At the PBE level, CrFeNi2P2 (P-62m) (+3% biaxial strain in the (0001) plane) (remark: doubtful) shows an elastic strain energy of 13.49 meV/atom. According to LDA, CoTe (P6_3/mmc, #194) (at 2 GPa) has a calculated electronic band gap of 0.00 eV.